Task: estimate the transition-state theory on r²SCAN+rVV10 result for the reaction O-H* + HfCl4 → O-HfCl3* + HCl at a full inhibitor layer of 2,2,6,6-tetramethyl-3,5-heptanedione (enol) (bound by Hthd + OH* → C11H19O2* + H2O; 1.4 per nm²), less one molecule per cell, on a-SiO<sub>2</sub> (4.1 OH/nm²) (1.45 nm² cell, gas at 10 Pa) (remark: not checked against measurements; one patch of a glass that a learned potential made; the slab has a lower form; with estimated vibrations).
Answer: log10 of the net rate per site in s⁻¹, ignoring competing reactions (150 °C) 4.2, log10 of the net rate per site in s⁻¹, ignoring competing reactions (250 °C) 4.1 and log10 of the net rate per site in s⁻¹, ignoring competing reactions (350 °C) 4.1